{"compound": "Ti4Mo2C3P3", "space_group": "C2/c", "method": "r2SCAN meta-GGA", "electronic density of states at the Fermi level N(EF) [per eV per atom]": 0.34}